formula  symmetry  theory  mean Bader charge on carbon atoms [e]  mean Bader charge on hydrogen atoms [e]  mean Bader charge on oxygen atoms [e]
C₁₆H₁₆O₅  P2₁  r²SCAN+rVV10  0.25  0.12  -1.20